{"formula": "Ta₄Nb₂C₃", "sg": "#156", "case": "substitutional nitrogen on the carbon site (N_C) (site 1 of 3), substitution level 1/12", "xc": "DFT-HSE06", "substitution energy [eV]": -0.6}
{"formula": "Gd₂ZrO₅(001) surface", "sg": "#63", "case": "10.9 Å thick film", "xc": "DFT-r2SCAN", "electron affinity [eV]": 1.0}
{"formula": "Sn₃Pb₃O₈", "sg": "#6", "xc": "SevenNet-0 (machine-learned potential)", "remark": "doubtful: it relaxed to a cell whose proportions differ from the given one's by over 8%", "transverse speed of sound in a polycrystal [km/s]": 1.631, "elastic Debye temperature [K]": 209.2}
{"formula": "Ta₄Rh₅In", "sg": "#123", "xc": "DFT-r2SCAN", "lattice constant a [Å]": 2.892, "lattice constant c [Å]": 18.87, "density [g/cm³]": 14.23, "mean distance to the nearest neighbour [Å]": 2.771, "shortest distance between two atoms [Å]": 2.744}
{"formula": "double perovskite Ca₂OsInO₆", "case": "neutral fluorine in an interstitial position (Fᵢ), 40-atom supercell", "xc": "DFT-HSE06", "remark": "not the ground state; doubtful", "theoretical widest gap near the Fermi level [eV]": 0.756}
{"formula": "ordered Ta₀.₈Nb₀.₂", "sg": "#87", "xc": "DFT (LDA)", "theoretical band gap [eV]": 0.0}
{"formula": "CuZn₂P₂O₈", "sg": "#2", "case": "substitutional mercury on the zinc site (Hg_Zn), substitution level 1/4", "xc": "DFT-PBEsol", "net spin moment of the cell [μB]": 2, "largest spin moment on one atom [μB]": 0.624}
{"formula": "ordered Sr₀.₂₅Ca₀.₇₅ZnO₂", "sg": "#6", "xc": "rigid-ion Morse (force field)", "volume [Å³/atom]": 13}
{"formula": "MnFeSi₂", "sg": "#225", "case": "substitutional gallium on the silicon site (Ga_Si), substitution level 1/16", "xc": "DFT-PBEsol", "density of states within about 0.4 eV of the Fermi level [states/eV per atom]": 0.787}
{"formula": "sudovikovite (PtSe₂)", "case": "substitutional iron on the platinum site (Fe_Pt), substitution level 1/9", "xc": "r2SCAN+rVV10", "density of states within about 0.4 eV of the Fermi level [states/eV per atom]": 0.212, "spin polarisation near the Fermi level [%]": -22.03, "net spin moment of the cell [μB]": 0.967, "largest spin moment on one atom [μB]": 1.240}
{"formula": "SnSi₅C₃Ge₃", "sg": "#25", "case": "neutral tin-on-silicon antisite (Sn_Si) (site 4 of 5), 48-atom cell, μ_i = μ_i(pure element)", "xc": "SG4", "remark": "doubtful: it includes the strain energy of another functional's geometry", "formation energy [eV]": 0.5}
{"formula": "La₄PtPd₃", "sg": "#25", "case": "neutral palladium-on-platinum antisite (Pd_Pt), 32-atom supercell", "xc": "HSEsol", "density of states within about 0.4 eV of the Fermi level [states/eV per atom]": 0.643}